{"compound": "Cl6 K1 Rb2 Sc1", "space_group": "R-3", "method": "DFT (PBEsol)", "mean atomic volume [A^3/atom]": 30.6}
{"compound": "B2 ScRh", "space_group": "Pm-3m", "method": "DFT (PBEsol)", "longitudinal acoustic velocity (polycrystalline average) [km s⁻¹]": 5.591, "aggregate shear-wave velocity V_S [km s⁻¹]": 2.858, "Θ_D (elastic) [K]": 376.8, "lab value": "Debye temperature 409 K (CsCl type, calorimetric, extrapolated to 0 K)"}
{"compound": "Al1 As2 Ga3 Sb2", "space_group": "C2", "method": "HSE06 hybrid DFT", "average distance between Al and its 4 nearest neighbours [Å]": 2.564, "average distance between Ga and its 4 nearest neighbours [Å]": 2.562}
{"compound": "Ba2 Bi1 O6 Os1", "space_group": "R-3", "method": "DFT (PBEsol)", "remark": "not the ground state; without LO-TO splitting", "highest-frequency Γ mode without LO–TO splitting [cm⁻¹]": 716}